DD-RSH-CAM gives Al2SeSH2 (P1) a calculated band gap of 3.4 eV. DFT-HSE06 gives Al2Ga2P3Sb (R3m, rhombohedral) a calculated band gap of 0.6 eV. BEEF-vdW predicts that Hg2Cu4SiGeS8 (Pm, monoclinic) has a calculated band gap of 0.4 eV. DFT-HSE06 predicts that β-gallium nitride (biaxial ε∥ = +1%, (110) plane) has a calculated band gap of 2.8 eV. Experiment gives unstrained GaN (zincblende, F-43m) a band gap of 3.3 eV (low temperature). DFT-HSE06 predicts that CaSr2BaSe4 (P2/m, monoclinic) has a calculated band gap of 2.9 eV. DD-PBE0 gives ZnCu2SiS2Se2 (Fmm2, orthorhombic) (pressurized to 4 GPa) a calculated band gap of 2.0 eV. vdW-DF3-opt2 gives AlIn5As3P3 (P3m1, trigonal) (remark: doubtful: the gap is so narrow that the bands may be crossed or inverted) a calculated band gap of 0.0 eV. PBEsol0 predicts that Sc2GeSb2Te7 (P-3m1, trigonal) has a calculated band gap of 1.0 eV.